DFT results

B2GP-PLYP-D3(BJ)//ωB97X-D3(BJ) predicts that the gas-phase dissociative electron attachment e⁻ + HfCp(NMe2) → HfCp⁻ + NMe2 (remark: not checked against measurements; spin-contaminated) has a 0 K thermochemical threshold energy of 3.68 eV.
PBE0-D3(BJ)//ωB97X-D3(BJ) gives the gas-phase dissociative electron attachment e⁻ + La(SiH3)Cl2 → La(SiH3)Cl + Cl⁻ (remark: not checked against measurements) a 0 K thermochemical threshold energy of 1.72 eV.
B2GP-PLYP-D3(BJ)//ωB97X-D3(BJ) gives the gas-phase dissociative electron attachment e⁻ + Al(vinyl)Cl → Al(vinyl)⁻ + Cl (remark: not checked against measurements) a 0 K thermochemical threshold energy of 3.51 eV.
r²SCAN-D4//ωB97X-D3(BJ) predicts that dissociative electron attachment to gas-phase MoHF<sub>5</sub> yielding H⁻ and MoF<sub>5</sub> (remark: not checked against measurements) has a 0 K thermochemical threshold energy of 0.71 eV.
PBE0-D3(BJ)//ωB97X-D3(BJ) gives F⁻ formation from gaseous MoSF by electron-induced ion-pair dissociation, leaving MoS⁺ (remark: not checked against measurements) a 0 K thermochemical threshold energy of 9.70 eV.
ωB97M-V//ωB97X-D3(BJ) predicts that the gas-phase dissociative ionization e⁻ + Pd(allyl)H → PdH + allyl⁺ + 2 e⁻ (remark: not checked against measurements; unsure, as CCSD(T) disagrees) has a 0 K thermochemical threshold energy of 10.00 eV.
B2GP-PLYP-D3(BJ)//ωB97X-D3(BJ) gives the gas-phase dissociative ionization e⁻ + PH2(OEt) → PH2⁺ + OEt + 2 e⁻ (remark: not checked against measurements; a structure keeps a stray imaginary mode) a 0 K thermochemical threshold energy of 13.14 eV.
CCSD(T)//ωB97X-D3(BJ) gives the gas-phase dissociative ionization e⁻ + ZrF2(NH2) → ZrF(NH2) + F⁺ + 2 e⁻ (remark: not checked against measurements; a ground state's spin is unsure) a 0 K thermochemical threshold energy of 24.40 eV.
ωB97M-V//ωB97X-D3(BJ) gives dissociative electron attachment to gas-phase ZrCl<sub>4</sub>(AsH<sub>3</sub>) yielding Cl⁻ and ZrCl<sub>3</sub>(AsH<sub>3</sub>) (remark: not checked against measurements) a 0 K thermochemical threshold energy of 1.11 eV.
CCSD(T)//ωB97X-D3(BJ) gives the gas-phase dissociative ionization e⁻ + GaMe2(SH) → GaMe2⁺ + SH + 2 e⁻ (remark: not checked against measurements) a 0 K thermochemical threshold energy of 9.81 eV.
CCSD(T)//ωB97X-D3(BJ) gives the gas-phase dissociative electron attachment e⁻ + ZrMe(OMe) → ZrMe⁻ + OCH3 (remark: not checked against measurements; a ground state's spin is unsure) a 0 K thermochemical threshold energy of 4.29 eV.
CCSD(T)//ωB97X-D3(BJ) gives dissociative electron attachment to gas-phase GeH<sub>3</sub>Br yielding H⁻ and GeH<sub>2</sub>Br (remark: not checked against measurements) a 0 K thermochemical threshold energy of 2.80 eV.
ωB97M-V//ωB97X-D3(BJ) gives the gas-phase dissociative ionization e⁻ + NHiPr → (CH3)2CNH⁺ + H + 2 e⁻ (parent molecule: isopropylaminyl radical) (remark: not checked against measurements) a 0 K thermochemical threshold energy of 9.99 eV.
PBE0-D3(BJ)//ωB97X-D3(BJ) gives the gas-phase dissociative electron attachment e⁻ + Ga(OMe)2 → Ga(OMe) + OCH3⁻ (remark: not checked against measurements) a 0 K thermochemical threshold energy of 0.07 eV.
r²SCAN-D4//ωB97X-D3(BJ) gives the gas-phase dissociative electron attachment e⁻ + CBrI2 → CBrI⁻ + I (remark: not checked against measurements) a 0 K thermochemical threshold energy of -0.33 eV.
CCSD(T)//ωB97X-D3(BJ) gives the capture of a free electron by vapor-phase CF<sub>3</sub>CH<sub>2</sub>I with dissociation to CF<sub>3</sub>⁻ + CH<sub>2</sub>I (parent molecule: 1,1,1-trifluoro-2-iodoethane) (remark: not checked against measurements) a 0 K thermochemical threshold energy of 2.36 eV.
ωB97M-V//ωB97X-D3(BJ) predicts that the gas-phase electron-impact dissociative ionization e + CoHF<sub>2</sub> → CoHF⁺ + F + 2e (remark: not checked against measurements; spin-contaminated) has a 0 K thermochemical threshold energy of 14.08 eV.
ωB97M-V//ωB97X-D3(BJ) gives the reaction OsI3(g) + e⁻ → OsI2⁻(g) + I(g) (remark: not checked against measurements) a 0 K thermochemical threshold energy of -1.09 eV.
ωB97M-V//ωB97X-D3(BJ) gives the gas-phase dissociative electron attachment e⁻ + SiF2(NHtBu) → SiF2⁻ + NHtBu (remark: not checked against measurements) a 0 K thermochemical threshold energy of 1.95 eV.
ωB97M-V//ωB97X-D3(BJ) predicts that the gas-phase ion-pair formation e⁻ + HfH(vinyl)3 → Hf(vinyl)3⁺ + H⁻ + e⁻ (remark: not checked against measurements) has a 0 K thermochemical threshold energy of 8.20 eV.
ωB97M-V//ωB97X-D3(BJ) gives the process BH<sub>3</sub>(AsH<sub>3</sub>)(g) + e⁻ → BH<sub>2</sub>(AsH<sub>3</sub>)(g) + H⁺(g) + 2e⁻ (remark: not checked against measurements) a 0 K thermochemical threshold energy of 17.55 eV.
B2GP-PLYP-D3(BJ)//ωB97X-D3(BJ) predicts that the gas-phase dissociative electron attachment e⁻ + EtPO3H2 → PO(OH)2⁻ + C2H5 (parent molecule: ethylphosphonic acid) (remark: not checked against measurements) has a 0 K thermochemical threshold energy of 1.47 eV.
PBE0-D3(BJ)//ωB97X-D3(BJ) predicts that the gas-phase dissociative electron attachment e⁻ + TiCp(OMe)3 → Ti(OMe)3⁻ + Cp (remark: not checked against measurements) has a 0 K thermochemical threshold energy of 2.98 eV.
CCSD(T)//ωB97X-D3(BJ) gives dissociative electron attachment to gas-phase C<sub>2</sub>F<sub>5</sub>I yielding I⁻ and C<sub>2</sub>F<sub>5</sub> (parent molecule: pentafluoroiodoethane) (remark: not checked against measurements) a 0 K thermochemical threshold energy of -0.73 eV.
ωB97M-V//ωB97X-D3(BJ) predicts that the polar dissociation of an isolated Pd(CO)<sub>2</sub> molecule to Pd(CO)⁻ and CO⁺ by electron impact (remark: not checked against measurements; unsure, as CCSD(T) disagrees) has a 0 K thermochemical threshold energy of 15.21 eV.
PBE0-D3(BJ)//ωB97X-D3(BJ) predicts that the ionizing electron–AlCl(NiPr<sub>2</sub>) collision in the gas phase that yields the AlCl cation, a neutral NiPr<sub>2</sub> fragment and 2 free electrons (remark: not checked against measurements) has a 0 K thermochemical threshold energy of 11.00 eV.
CCSD(T)//ωB97X-D3(BJ) predicts that the capture of a free electron by vapor-phase PH(CF<sub>3</sub>) with dissociation to PH⁻ + CF<sub>3</sub> (remark: not checked against measurements) has a 0 K thermochemical threshold energy of 1.85 eV.
PBE0-D3(BJ)//ωB97X-D3(BJ) predicts that the gas-phase dissociative ionization e⁻ + MoEt → Mo + C2H5⁺ + 2 e⁻ (remark: not checked against measurements) has a 0 K thermochemical threshold energy of 9.99 eV.
ωB97M-V//ωB97X-D3(BJ) predicts that the gas-phase dissociative ionization e⁻ + tBuSH → CH3C(CH2)(CH3)SH⁺ (rearranged) + H + 2 e⁻ (parent molecule: tert-butanethiol) (remark: not checked against measurements) has a 0 K thermochemical threshold energy of 10.41 eV.
B2GP-PLYP-D3(BJ)//ωB97X-D3(BJ) predicts that the gas-phase dissociative electron attachment e⁻ + Zr(MeCp)2Me → Zr(MeCp)2⁻ + CH3 (remark: not checked against measurements) has a 0 K thermochemical threshold energy of 2.64 eV.
PBE0-D3(BJ)//ωB97X-D3(BJ) predicts that the gas-phase dissociative ionization e⁻ + HNsBu2 → CH3CH2CH(CH3)NHC(CH3)CH2CH3 + H⁺ + 2 e⁻ (parent molecule: di-sec-butylamine) has a 0 K thermochemical threshold energy of 17.25 eV.
PBE0-D3(BJ)//ωB97X-D3(BJ) predicts that the gas-phase dissociative electron attachment e⁻ + RuF2(CO) → RuF2⁻ + CO (remark: not checked against measurements) has a 0 K thermochemical threshold energy of -0.61 eV.